Calculated properties

crystal; space group; case; theory; remark; result
2H-MoS₂ (P63/mmc) with 6.25% of the S atoms replaced by As (2.3×10²¹ cm⁻³); -; neutral dopants periodically arranged in the layered bulk, cell fixed to the undoped r2SCAN+rVV10 one, spin-orbit interaction omitted; r2SCAN on r2SCAN+rVV10 geometries; "not checked against measurements; the band is ill-defined at some k-points"; "unfolded spectral weight at the Fermi wave vector k_F 59 %; As-projected weight of the band at E_F 9.7 %; projected weight of the undoped band on the atom to be replaced, at the Fermi surface 2.4 %"
Al; Fm-3m; N migration by the interstitial mechanism; RPBE on rescaled r2SCAN geometries; the same calculation in r2SCAN missed its lab check on diffusivities; "migration energy for three-dimensional diffusion excluding zero-point energy 0.94 eV; activation energy for three-dimensional migration including r2SCAN zero-point energy 0.90 eV"
cubic LaIrSi; P2₁3; after r2SCAN structural relaxation; LAK; -; "Sharvin conductance per unit area through the (001) plane 0.209 ×10¹⁵ S/m²; Sharvin conductance per unit area through the (110) plane 0.221 ×10¹⁵ S/m²; Sharvin conductance per unit area through the (111) plane 0.231 ×10¹⁵ S/m²"
aqueous [MoCl6]⁻; -; octahedral, doublet; B3LYP-D4/C-PCM with no outer waters; -; "zero-point energy correction 18.0 kJ/mol; harmonic frequency of the symmetric molybdenum–ligand stretching mode 354 cm^-1; coordination number of the Mo center 6"
gas-phase dissociation CH2=C=O⁻ → CH2C + O⁻; -; parent molecule: ketene; ωB97M-V//ωB97X-D3(BJ); "not checked against measurements; the ion is at best metastable"; dissociation energy (T = 0 K) 5.46 eV
baddeleyite-type hafnium oxide; -; As substituting for O, O sublattice position coordinated by 3 Hf atoms, mean separation 2.08 Å, total spin magnetization 0 μB (charge state +7), 1 μB (charge state +6); DFT (r2SCAN); "it has rearranged away from the named sites; one charge is never the lowest (negative U); an unsure charge correction; such values missed their lab check"; "E_rel (q = +7, from the q = +6 geometry) 1.95 eV; S_HR in charge state +7, from the geometry of charge state +6 64; effective phonon frequency ħΩ for charge state +7 in the +7/+6 configuration coordinate diagram 27 meV; E_rel (q = +6, from the q = +7 geometry) 2.20 eV; S_HR in charge state +6, from the geometry of charge state +7 82; effective phonon frequency ħΩ for charge state +6 in the +7/+6 configuration coordinate diagram 24 meV"
Si(110) with a full monolayer of H in on-top sites; -; band of the bend of SiH bonded to three Si (8 modes per cell) at the reacting site after the step Si-H* + MoO2Cl2 → Si-MoO2Cl* + HCl, 1.3 nm² surface cell; rev-vdW-DF2; the product may have lower forms; intensity-weighted band center in the harmonic approximation 607 cm^-1
gas-phase dissociative electron attachment e⁻ + Ni(CO)3(NCMe) → Ni(CO)3⁻ + MeCN; -; NCMe: acetonitrile; ωB97M-V//ωB97X-D3(BJ); "not checked against measurements; the double hybrid and the other functionals disagree"; reaction threshold energy from thermochemistry at 0 K -0.38 eV
an isolated pair of neutral Nb and Ba atoms; -; lowest electronic state found, head-on collision, by centre-of-mass energy; scalar-relativistic CCSD(T); not checked against measurements; "r_min(E = 1 eV) 2.135 angstrom; r_min(E = 3 eV) 1.998 angstrom; r_min(E = 10 eV) 1.788 angstrom; r_min(E = 30 eV) 1.547 angstrom; r_min(E = 100 eV) 1.255 angstrom; r_min(E = 300 eV) 0.979 angstrom"
Ti segregant at the Ta-terminated Mo(110)/WC-type TaN(0001) coincidence interface; -; interfacial solute density of one atom per 1.05 nm², 15:14 surface cells in coincidence at 0.4°, TaN side strained by 1.4% and -0.7%; DFT-PBEsol; "the same calculation in r2SCAN missed its lab check; an idealized interface, with no sites tried inside the TaN"; free-surface minus interface segregation energy per solute atom (Rice-Wang, negative = embrittling), with the solute on the Mo fracture surface -0.22 eV
sodium interstitial in amorphous TiSi₂O₆; -; charge state q = +1, arithmetic mean over cells; DFT (r2SCAN); a learned potential made the glass; "Bader net charge q_B of Na at the initial site of the migration path 0.92 e; total magnetic moment in the initial state of migration 0 Bohr magnetons; shortest interatomic distance to Na in the initial state of migration 2.41 angstrom; strain energy of the amorphous host at the initial state of the hop 0.41 eV"
trigonal Ni₂Al₃; P3̄m1; antisite disorder, long-range atomic order 0.00, ordered limit 1, random limit 0; DFT-PBEsol; "the lattice partly rebuilt itself on relaxing; a cell changed shape, which a film might not allow"; "density of states at the Fermi level 0.38 states/(eV atom); total energy per atom referenced to the perfect lattice 0.242 eV/atom"
corundum (alumina); -; Si substituting for Al, -1 charge state, 1 × 10²⁰ defects per cm³, excluding scattering by free carriers, isotropic average; r2SCAN + T-matrix and Boltzmann transport; "this method missed its lab check on dopants that give free carriers; the defect's scattering is probably a little low"; lattice thermal conductivity at 300 K with defect scattering from force-constant changes only 28.5 W/m·K
amorphous phase of In-Ga-Zn-O with 1:3:6 cation stoichiometry; -; "Zn atom (bonded to 5 O; 3.81 Å from the defect) at an O vacancy holding one H (charge -1; as H on metal; the missing O was bonded to 2 Ga and 1 Zn; nearest metals Ga at 1.8 Å, Zn at 2.0 Å, Ga at 2.4 Å, Zn at 2.5 Å and Zn at 3.1 Å)"; HSE06 on r2SCAN geometries; "such values missed their lab check; a learned potential made the glass; it may ionize in a larger cell; metals trap two of the electrons, and in HSE06 such forms are almost never as stable as charge +1"; ⁶⁷Zn NMR quadrupolar coupling parameter C_Q 20.4 MHz
beta-gallium oxide; C2/m; complex of Cl substituting for O and N substituting for O, charge 0, on the O site with 3 Ga at 1.84 to 1.94 Å and the O site with 4 Ga at 1.87 to 2.07 Å, atom: Cl with 3 Ga at 2.23 to 2.44 Å and 2 O at 2.82 Å, part of the defect; r2SCAN ΔSCF; such values missed their lab check, which had only other elements; "ΔE_B(Cl 2p) relative to Cl_O (q = +1) -0.61 eV; initial-state term of ΔE_B(Cl 2p) (reference: Cl on the O site, defect charge +1) -0.61 eV; final-state relaxation contribution to the Cl 2p BE shift (reference: Cl on the O sublattice at charge +1) 0.00 eV"
hydrogenated amorphous silicon, with 10% H (modelled as H12Si108); -; reaction Si-Si + H2O → Si-OH + H-Si of one molecule with one Si-Si bond, at one 2.37 Å bond picked as typical, with the attacked Si bonded to 4 Si, and the leaving Si to 4 Si at angles of 90°, 96° and 116° to the bond; transition-state theory on r2SCAN+rVV10; "not checked against measurements; a learned potential made the glass; the highest of 2 saddles; a higher saddle may lie on the way; no tunnelling or back reaction"; "log10 of the pre-exponential factor in s⁻¹ at 25 °C, including the zero-point contribution 13.1; log10(k/s⁻¹) at 400 °C, with the molecule already next to the bond 3.5; log10 of the pre-exponential factor in s⁻¹ at 400 °C, including the zero-point contribution 12.9; log10(k/s⁻¹) at 900 °C, with the molecule already next to the bond 7.4; log10 of the pre-exponential factor in s⁻¹ at 900 °C, including the zero-point contribution 12.8"
amorphous phase of In-Ga-Zn-O with 5:1:3 cation stoichiometry; -; "O atom (neighbours Zn at 1.95 Å (which has 4 O), Zn at 1.96 Å (4 O), Zn at 2.04 Å (5 O), In at 2.32 Å (5 O); 3.3 Å from the defect) at an O vacancy (charge +1; the missing O was bonded to 2 In, 1 Ga and 1 Zn; nearest metals In at 2.1 Å, Zn at 2.3 Å, In at 2.6 Å, In at 3.2 Å and Ga at 3.2 Å)"; HSE06 on r2SCAN geometries; "not checked against measurements; a learned potential made the glass; it may ionize in a larger cell; this form is never the stable one in HSE06"; "¹⁷O isotropic hyperfine coupling constant -73.0 MHz; ¹⁷O hyperfine tensor eigenvalue closest to zero -59.4 MHz; intermediate-magnitude principal component of the oxygen-17 hyperfine interaction -59.6 MHz; largest-magnitude ¹⁷O A-tensor principal component -99.9 MHz"
MeCHO adsorbed on bare Cu(111); -; molecular adsorption, coverage 1.14 nm⁻²; rev-vdW-DF2; -; d_min(O_ads-Cu_surf) 2.19 angstrom
BN(CH₃)₂ on Mo(321); -; -; r2SCAN+rVV10//rev-vdW-DF2; the same calculation in rev-vdW-DF2 missed its lab check; formation energy (gas-phase reference states: BH₃, NH₃, CH₄, H₂) -1.36 eV
I transfer from adsorbed TiI₂ to the Si/Ti-terminated C54-TiSi₂(131) surface (unit cell with a < b < c) to give TiI* and I*; -; -; rev-vdW-DF2; -; "transition-state Ti–I bond length for the bond being broken 4.04 angstrom; imaginary frequency of the transition state (magnitude, rigid slab) 26 cm^-1; q_ads(TS), net Bader charge 0.03 e; ZPVE correction to the forward barrier height -0.01 eV"
SiH₄* → SiH₃* + H* on the Sc/Si-terminated ScSi(010) surface (lattice constants c < a < b); -; -; harmonic transition-state theory on r2SCAN+rVV10//rev-vdW-DF2; the same calculation in rev-vdW-DF2 missed its lab check on barriers; "log10 of the forward rate constant in s⁻¹ at 200 °C 10.0; log10 of the forward rate constant in s⁻¹ at 300 °C 10.5; log10 of the forward rate constant in s⁻¹ at 400 °C 10.8; log10 k_b (s⁻¹ per site, unit coverages) at 300 °C 7.6; log10 of the reactive sticking coefficient at 300 °C 0.0"
an isolated pair of neutral Ca and Os atoms; -; lowest electronic state found, relative to the separate atoms; scalar-relativistic MP2; "not checked against measurements; lacks spin-orbit coupling, which matters here"; "interaction energy at a separation of 1 Å 136.4 eV; interaction energy at a separation of 1.1 Å 83.98 eV; interaction energy at a separation of 1.2 Å 51.62 eV; interaction energy at a separation of 1.3 Å 31.12 eV; interaction energy at a separation of 1.8 Å 1.485 eV; interaction energy at a separation of 2.2 Å -0.275 eV"
polar o-phase (Pca21) ZrO₂ (001) film with 6 layers of metal ions and vacuum on both sides; -; polar axis along c, 1×2 cell, OH⁻ added to the positive face and H⁺ to the negative face, 3 of each per 53 Å² cell; r2SCAN+rVV10; not checked against measurements; "eff. coordination no., cation layer 1 from the positive-polarization side 5.8; eff. coordination no., cation layer 2 from the positive-polarization side 6.7; eff. coordination no., cation layer 3 from the positive-polarization side 6.7; eff. coordination no., cation layer 4 from the positive-polarization side 6.7; eff. coordination no., cation layer 5 from the positive-polarization side 6.6; eff. coordination no., cation layer 6 from the positive-polarization side 5.8"
OH-terminated amorphous TiO₂ (4.1 OH nm⁻²); -; "MoCl5 adsorbed on a full inhibitor layer of 3-hexyne (bound by hexyne + H* → C6H11*; 2.7 per nm²), less one molecule per cell,, surface cell area 1.46 nm²"; r2SCAN+rVV10; "not checked against measurements; one patch of a glass that a learned potential made"; E_ads of the molecule (negative = bound) -1.45 eV
aqueous cleavage of the Ti-N bond of Ti(OOH)(OH)2-NHTi(OH)3 (a cluster model of titanium nitride in peroxide) by acid hydrolysis with H3O⁺; -; microsolvated by 3 additional H2O, c(etchant) = 1 mol/L, bond hydrolysis; ωB97M-V/SMD//B3LYP-D4; "this method missed its lab check; includes the metal's uptake of water; the metal may hold too few waters; forms with a further bridge, which can be much lower, were left out"; "Gibbs free energy of the reactant complex relative to the separated reactants at 25 °C -15.4 kJ/mol; activation free energy ΔG‡ for breaking the Ti-N bond at 25 °C (referenced to infinitely separated reactants) 22.5 kJ/mol; Gibbs free energy of the product complex relative to the separated reactants at 25 °C -72.5 kJ/mol"
Al(Me-amd)(CH3)2 adsorbed on Ru(0001); -; Me-amd: N,N'-dimethylacetamidinate; detailed balance with unit sticking on r2SCAN+rVV10//rev-vdW-DF2; "the same calculation in rev-vdW-DF2 missed its lab check on binding energies; a bond is so stretched that an adsorbate may be little more than its pieces; some starts fell apart, so it may be short-lived"; "log10 k_des(200 °C) in s⁻¹ -11.8; log10 k_des(300 °C) in s⁻¹ -5.9; log10 k_des(400 °C) in s⁻¹ -1.8"
hexagonal AlN (aluminum nitride); P6₃mc; slip by 1/3[1-100] on (0001), glide set, n = 2×10²⁰ cm⁻³; LDA on r2SCAN geometries; not checked against measurements; "unstable stacking-fault energy, relaxed only along the normal 2442 mJ/m²; γ-surface energy at the full slip vector, atoms relaxed only perpendicular to the slip plane 148 mJ/m²"
F at O's lattice site in an m-ZrO₂(010) stack between TiN(001) electrodes, excess O 5.5 nm⁻²; -; in the m-ZrO₂ dielectric, 4.6 Å from the terminating plane of the electrode at interface 1, first shell of 3 Zr, density per area 9.2×10¹³ cm⁻²; LAK; one site in one model; "defect charge state with E_F aligned to the electrode Fermi level 1 e; defect-induced gain in Bader electrons of the electrode 0.38; Bader charge of the F atom -0.82 e"
amorphous SiO2 with 4.1 OH per nm²; -; etch step (*O)3Si(OH) + HCl(g) + H2O(g) → (*O)3SiCl + H2O(g) + H2O(g) (HCl replacing OH, with H2O as the proton's relay), at a site where one Si atom starts bonded to O at 1.59, O at 1.61, O at 1.64, O at 1.65 Å, 1.45 nm² cell; HSE06-D3(BJ)//r2SCAN+rVV10; "r2SCAN+rVV10 missed its lab check on barriers; a higher saddle may lie on the way; one patch of a glass that a learned potential made; one site of one small amorphous model; the saddle covers only a later part of the step; the saddle covers only part of the step; the surface is metastable, as it has a lower form"; E_a,rev (from the adsorbed products) 0.26 eV
B-tantalum pentoxide; -; Cu interstitial; r2SCAN with HSE06 band edges; a lower state may be missing; "zero-phonon energy for hole capture at a centre of charge +1 2.40 eV; reorganisation energy λ for hole capture by a centre of charge +1 1.09 eV; avg. phonon energy (h⁺ capture at q = +1) 42 meV; Huang–Rhys factor (lower bound) for hole capture in the +1 charge state 25.7; classical barrier for nonradiative hole capture in charge state +1 0.39 eV; spectral width of the emission at T = 300 K (h⁺ capture, initial q = +1) 0.62 eV"
the reaction CH3NC(CH3)NCH2* → CH3NC(CH3)NCH* + H* on Al/Rh-terminated RhAl(110); -; -; RPBE//rev-vdW-DF2; -; "intrinsic activation energy of the surface step, from the adsorbed reactant 0.74 eV; transition-state energy referenced to the vapour-phase reactant -0.40 eV"
2×2 adatom structure of clean Ge(111); -; "reaction PH3(g) → PH2* + H* (dissociative adsorption; PH2 goes to the Ge rest atom and H to the Ge adatom) at an adatom and the nearest rest atom (bare Ge and bare Ge), 1.66 nm² supercell"; rev-vdW-DF2//r2SCAN+rVV10; not checked against measurements; "E_ads before reaction (negative = bound) -0.09 eV; reaction energy ΔE, separated reactants → product -0.61 eV"